1. clean Mo(110), tricarbonyl(cycloheptatriene)molybdenum adsorbed on a full inhibitor layer of 3-hexyne (bound by hexyne → C6H9* + ½ H2; 3.3 per nm²), less one molecule per cell,, supercell area of 1.54 nm²: rev-vdW-DF2//r2SCAN+rVV10 (remark: not checked against measurements) molecular adsorption energy (negative if bound) -0.49 eV